Computed values

Calculations on an isolated pair of neutral S and Ar atoms (lowest electronic state found, relative to the separate atoms) with scalar-relativistic CCSD(T) (remark: not checked against measurements) yield an interaction energy (0.7 Å apart) of 282.8 eV, an interaction energy (0.8 Å apart) of 192.6 eV, an interaction energy (0.9 Å apart) of 128.3 eV, an interaction energy (1 Å apart) of 82.53 eV, an interaction energy (1.1 Å apart) of 52.47 eV and an interaction energy (1.2 Å apart) of 33.33 eV.
Calculations on the isolated neutral Li–Cs diatomic system (zero of energy at infinitely separated atoms, lowest electronic state obtained) with scalar-relativistic CCSD(T) (remark: not checked against measurements) yield an interaction energy (0.1 Å apart) of 10933.8 eV, an interaction energy (0.125 Å apart) of 7570.4 eV, an interaction energy (0.15 Å apart) of 5544.1 eV, an interaction energy (0.2 Å apart) of 3285.7 eV, an interaction energy (0.25 Å apart) of 2081.4 eV and an interaction energy (0.3 Å apart) of 1383.5 eV.
Calculations on an isolated pair of neutral Mn and Cu atoms (lowest electronic state found, relative to the separate atoms) with scalar-relativistic Hartree-Fock (remark: not checked against measurements) yield an interaction energy (0.6 Å apart) of 607.1 eV, an interaction energy (0.7 Å apart) of 342.0 eV, an interaction energy (0.8 Å apart) of 205.4 eV, an interaction energy (0.9 Å apart) of 128.6 eV, an interaction energy (1 Å apart) of 83.14 eV and an interaction energy (1.1 Å apart) of 54.82 eV.
With scalar-relativistic Hartree-Fock, we obtain for the isolated neutral Rb–Sb diatomic system (zero of energy at infinitely separated atoms, lowest electronic state obtained) (remark: not checked against measurements) an interaction energy (0.3 Å apart) of 11092.3 eV, an interaction energy (0.35 Å apart) of 7603.4 eV, an interaction energy (0.4 Å apart) of 5295.9 eV, an interaction energy (0.45 Å apart) of 3753.2 eV, an interaction energy (0.5 Å apart) of 2752.0 eV and an interaction energy (0.6 Å apart) of 1593.6 eV.
Calculations on the isolated neutral Li–Ba diatomic system (zero of energy at infinitely separated atoms, lowest electronic state obtained) with scalar-relativistic ωB97M-V (remark: not checked against measurements) yield an interaction energy (2.4 Å apart) of 1.141 eV, an interaction energy (2.6 Å apart) of 0.737 eV, an interaction energy (2.8 Å apart) of 0.310 eV and an interaction energy (3 Å apart) of -0.001 eV.
With scalar-relativistic MP2, we obtain for the isolated neutral P–W diatomic system (zero of energy at infinitely separated atoms, lowest electronic state obtained) (remark: not checked against measurements; lacks spin-orbit coupling, which matters here; less sure, as one determinant describes the pair poorly) an interaction energy (1.1 Å apart) of 75.99 eV.
With scalar-relativistic MP2, we obtain for the isolated neutral H–Ru diatomic system (zero of energy at infinitely separated atoms, lowest electronic state obtained) (remark: not checked against measurements) an interaction energy (1.2 Å apart) of -0.890 eV and an interaction energy (1.3 Å apart) of -1.906 eV.
With scalar-relativistic PBE0, we obtain for the isolated neutral Na–Tl diatomic system (zero of energy at infinitely separated atoms, lowest electronic state obtained) (remark: not checked against measurements; lacks spin-orbit coupling, which matters here) an interaction energy (0.9 Å apart) of 181.1 eV, an interaction energy (1 Å apart) of 118.1 eV, an interaction energy (1.1 Å apart) of 76.51 eV, an interaction energy (1.2 Å apart) of 50.05 eV, an interaction energy (1.3 Å apart) of 33.24 eV and an interaction energy (1.4 Å apart) of 22.45 eV.
With scalar-relativistic CCSD(T), we obtain for an isolated pair of neutral H and Mo atoms (lowest electronic state found, relative to the separate atoms) (remark: not checked against measurements) an interaction energy (0.3 Å apart) of 386.5 eV, an interaction energy (0.35 Å apart) of 278.2 eV, an interaction energy (0.4 Å apart) of 203.6 eV, an interaction energy (0.45 Å apart) of 150.3 eV, an interaction energy (0.5 Å apart) of 111.8 eV and an interaction energy (0.6 Å apart) of 63.25 eV.
With scalar-relativistic Hartree-Fock, we obtain for the isolated neutral Ti–Cd diatomic system (zero of energy at infinitely separated atoms, lowest electronic state obtained) (remark: not checked against measurements) an interaction energy (1.3 Å apart) of 45.63 eV, an interaction energy (1.4 Å apart) of 32.44 eV, an interaction energy (1.5 Å apart) of 23.27 eV, an interaction energy (1.6 Å apart) of 16.70 eV, an interaction energy (1.8 Å apart) of 8.906 eV and an interaction energy (2 Å apart) of 4.964 eV.
Calculations on the isolated neutral Zn–Kr diatomic system (zero of energy at infinitely separated atoms, lowest electronic state obtained) with scalar-relativistic Hartree-Fock (remark: not checked against measurements) yield an interaction energy (2 Å apart) of 3.910 eV, an interaction energy (2.2 Å apart) of 2.381 eV, an interaction energy (2.4 Å apart) of 1.508 eV, an interaction energy (2.6 Å apart) of 0.972 eV, an interaction energy (2.8 Å apart) of 0.629 eV and an interaction energy (3 Å apart) of 0.405 eV.
With scalar-relativistic PBE0, we obtain for an isolated pair of neutral Ar and Y atoms (lowest electronic state found, relative to the separate atoms) (remark: not checked against measurements) an interaction energy (1.2 Å apart) of 64.98 eV, an interaction energy (1.3 Å apart) of 45.22 eV, an interaction energy (1.4 Å apart) of 31.69 eV, an interaction energy (1.5 Å apart) of 22.29 eV, an interaction energy (1.6 Å apart) of 15.68 eV and an interaction energy (1.8 Å apart) of 7.676 eV.
Calculations on the isolated neutral H–Cl diatomic system (zero of energy at infinitely separated atoms, lowest electronic state obtained) with scalar-relativistic Hartree-Fock (remark: not checked against measurements) yield an interaction energy (0.25 Å apart) of 287.0 eV, an interaction energy (0.3 Å apart) of 204.0 eV, an interaction energy (0.35 Å apart) of 149.7 eV, an interaction energy (0.4 Å apart) of 111.1 eV, an interaction energy (0.45 Å apart) of 82.55 eV and an interaction energy (0.5 Å apart) of 61.08 eV.
Calculations on the isolated neutral Mg–Rh diatomic system (zero of energy at infinitely separated atoms, lowest electronic state obtained) with scalar-relativistic Hartree-Fock (remark: not checked against measurements) yield an interaction energy (0.2 Å apart) of 9909.3 eV, an interaction energy (0.25 Å apart) of 6078.8 eV, an interaction energy (0.3 Å apart) of 3975.3 eV, an interaction energy (0.35 Å apart) of 2752.8 eV, an interaction energy (0.4 Å apart) of 1984.2 eV and an interaction energy (0.45 Å apart) of 1435.6 eV.
Calculations on the isolated neutral V–W diatomic system (zero of energy at infinitely separated atoms, lowest electronic state obtained) with scalar-relativistic r2SCAN (remark: not checked against measurements) yield an interaction energy (0.7 Å apart) of 650.1 eV, an interaction energy (0.8 Å apart) of 365.6 eV and an interaction energy (0.9 Å apart) of 209.0 eV.
Calculations on the isolated neutral Ni–Tl diatomic system (zero of energy at infinitely separated atoms, lowest electronic state obtained) with scalar-relativistic ωB97M-V (remark: not checked against measurements; lacks spin-orbit coupling, which matters here) yield an interaction energy (1.6 Å apart) of 12.29 eV, an interaction energy (1.8 Å apart) of 4.235 eV, an interaction energy (2 Å apart) of 0.551 eV and an interaction energy (2.2 Å apart) of -1.072 eV.